Calculations on platinum silicide (Pt₂Si) [I4/mmm] (crystal structure from r2SCAN) with PBEsol + Boltzmann transport with a constant relaxation time (remark: the same calculation in r2SCAN missed its lab check on Hall coefficients for a constant mean free path; the mean Hall coefficient's sign depends on the scattering that is assumed; so anisotropic that a polycrystal's value can lie far from the mean) yield an ordinary weak-field Hall coefficient at 295 K (negative if electron-like) (field along a) of -0.637 ×10⁻¹⁰ m³/C, an ordinary weak-field Hall coefficient at 295 K (negative if electron-like) (field along c) of 0.599 ×10⁻¹⁰ m³/C and an ordinary weak-field Hall coefficient at 295 K (negative if electron-like) (averaged over directions) of -0.225 ×10⁻¹⁰ m³/C.
With BEEF-vdW on rev-vdW-DF2 geometries, we obtain for an ordered monolayer of the silanetriol C8H20O3Si (O-H* + R-Si(OH)3 → O-Si(OH)2R* + H2O, R = octyl) on 4H-SiC(0001), with one OH on each top Si atom (1-molecule cell, 4.07 molecules/nm²) (remark: not checked against measurements; on the hexagonally stacked one of this polytype's two terraces; the silanes aren't cross-linked) a reaction energy per molecule (from the uncoated surface and the gas, negative if favourable) of -0.45 eV.
Calculations on a W atom (bonded to 2 Si at 2.48 to 2.52 Å and 10 W at 2.67 to 3.15 Å; in the electrode's outer plane) in a stack of amorphous SiO₂ film with W(110) top and bottom electrodes and 1.8 × 10¹⁴ cm⁻² of extra oxygen with r2SCAN ΔSCF (remark: atoms' shifts narrowly missed their lab check; one small model of the interface; the stack has a lower, rebuilt form) yield a core-level W 4f7/2 binding energy (from the Fermi level, calibrated to one measured line) of 30.55 eV and a core-level W 4f binding-energy shift (relative to the mean line inside the electrode) of -0.55 eV.
Calculations on the reaction C2H2* → 2 CH* on Ni/Si-terminated NiSi(010) (axes b < a < c) with r2SCAN+rVV10//rev-vdW-DF2 (remark: not checked against measurements) yield a reaction energy (each species adsorbed separately) of -0.09 eV.
With ωB97M-V//ωB97X-D3(BJ), we obtain for the gas-phase dissociative electron attachment e⁻ + BCl2(SMe) → BCl(SMe) + Cl⁻ (remark: not checked against measurements) a thermochemical threshold energy at 0 K of 1.56 eV.
Calculations on the reaction Li* + F* + C2H6(g) → Li vacancy + Li(C2H5)(g) + HF(g) at a top Li atom (originally bonded to 5 F) on (100) LiF surface (surface area of 1.18 nm² per cell) with ωB97M-V//r2SCAN+rVV10 (remark: r2SCAN+rVV10 missed its lab check on which materials etch) yield an overall reaction energy per atom removed of 6.84 eV.
With PBE0-D3(BJ) on r2SCAN+rVV10 geometries, we obtain for the reaction Al-O + H2O → Al-OH + H-O of one molecule with one Al-O bond in amorphous Al3O3N (at one 1.79 Å bond picked as typical, with the attacked Al bonded to 2 O and 2 N, and the leaving O to 3 Al at angles of 89° and 131° to the bond) (remark: not checked against measurements; a learned potential made the glass; other bonds change too; the search is unsure in glasses with a metal) an energy of the molecule beside the bond before it reacts (relative to the free gas and the empty glass) of 1.12 eV.
With r2SCAN+rVV10//rev-vdW-DF2, we obtain for the reaction Ru(PhEt)(chd)(g) + 1/9 (CH3)3CNH2(g) → Ru(s) + 43/9 CH3CCH(g) + 1/9 HCN(g) (PhEt: ethylbenzene, chd: 1,3-cyclohexadiene) (remark: this method missed its lab check, putting depositions too far uphill) an electronic reaction energy of 8.77 eV, a reaction free energy with each gas at 1 bar (200 °C) of 4.74 eV, a reaction free energy with each gas at 1 bar (300 °C) of 4.00 eV and a reaction free energy with each gas at 1 bar (400 °C) of 3.25 eV.
Calculations on (3-aminopropyl)triethoxysilane adsorbed on bare Cu(111) (molecular adsorption, coverage 0.67 nm⁻²) with rev-vdW-DF2 (remark: the same calculation in r2SCAN+rVV10 missed its lab check) yield an adsorption energy (negative if bound) of -1.50 eV.
With hybrid DFT (HSE06), we obtain for a Si DB backed by three C atoms near the 4H-SiC(0001)/Al₂O₃ interface (0.9 Å into the 4H-SiC from interface 1, the Si face, (0001), of 4H-SiC against Al2O3, total charge 0, reaction: Si• + H2 → Si-H + H) (remark: one path at one site in one model; a doubtful saddle; no saddle lies above both ends; this method missed its lab check) an energy of the transition state relative to the neutral dangling bond alone and H2 in the gas of 1.18 eV.
Calculations on the reaction SiHI2* → SiHI* + I* on Si-terminated IrSi(011) (axes b < a < c) with optB88-vdW//rev-vdW-DF2 (remark: the same calculation in rev-vdW-DF2 missed its lab check) yield an activation barrier from the adsorbed reactant of 0.04 eV.
Calculations on the reaction SiPh(OMe)3 → SiPh(OMe)2* + OMe* (SiPh(OMe)3 = trimethoxy(phenyl)silane) on bare TiN(100) (1.16 nm² cell) with optB88-vdW//r2SCAN+rVV10 (remark: r2SCAN+rVV10 missed its lab check on barriers; crowded by its periodic images) yield an activation barrier (from the adsorbed state) of 1.02 eV and a transition-state energy (relative to the separated reactants) of -1.25 eV.
Calculations on an In atom (neighbours O at 2.08, 2.20, 2.23 and 2.31 Å; nearest metal Ga at 2.91 Å; 1.47 Å from the defect) with the most spin in its sphere at an O vacancy holding one H (charge 0; as H on metal; the missing O was bonded to 1 In and 2 Ga; nearest metals In at 1.5 Å, Ga at 1.8 Å, Zn at 2.3 Å, Ga at 2.8 Å and Zn at 3.7 Å) in In-Ga-Zn oxide (amorphous, 1:2:1 metal atomic ratio) with LAK on r2SCAN geometries (remark: not checked against measurements; a learned potential made the glass; the isotropic part lacks core polarization; this form is never the stable one in HSE06) yield an isotropic ¹¹⁵In hyperfine coupling of 3018 MHz, a principal ¹¹⁵In hyperfine value (smallest in size) of 2929 MHz, a principal ¹¹⁵In hyperfine value (middle in size) of 2939 MHz and a principal ¹¹⁵In hyperfine value (largest in size) of 3185 MHz.
With r2SCAN ΔSCF on r2SCAN+rVV10 geometries, we obtain for an O atom (bonded to C) of intact adsorbed COS on bare Si(100), with buckled dimers (p(2×2)) (coverage 0.85 per nm²) (remark: not checked against measurements; partly dissociated, with a bond stretched by over 18%) an initial-state part of the O 1s shift (relative to O bonded to C in gaseous COS) of -1.47 eV.
Calculations on an O interstitial defect in gallium nitride (GaN) (spin-polarized, total moment 1 μB at charge state +1 and 0 μB at charge state 0) with HSE06 + one-dimensional multiphonon theory (remark: the same atoms are lower as another defect; such values missed their lab check badly, and real capture can be far faster) yield a direct multiphonon capture cross-section at 300 K (hole capture at charge 0) of 5.6e-15 cm², a direct multiphonon capture cross-section at 150 K (hole capture at charge 0) of 9.2e-15 cm², a direct multiphonon capture cross-section at 450 K (hole capture at charge 0) of 4e-15 cm², a direct multiphonon capture coefficient at 300 K (hole capture at charge 0) of 5.6e-08 cm³/s and an activation energy of the capture cross-section near 300 K (hole capture at charge 0) of -0.02 eV.
Calculations on the H-P pair (Hᵢ–P(Si)) in HfSiO₄ [I4₁/amd] (most stable geometry for each charge state) with DFT (r2SCAN) (remark: not checked against measurements) yield a relaxation volume (charge -2, Fermi level at the valence band top) of 7.3 Å³, a relaxation volume (charge -2, Fermi level at the conduction band bottom) of -0.7 Å³, a slope of the formation energy with tensile biaxial strain in the (001) plane (charge -2, Fermi level at the valence band top) of 1 meV/%, a slope of the formation energy with tensile strain under uniaxial stress along [100] (charge -2, Fermi level at the valence band top, minimum over orientations) of -11 meV/% and a slope of the formation energy with tensile strain under uniaxial stress along [100] (charge -2, Fermi level at the valence band top, maximum over orientations) of 12 meV/%.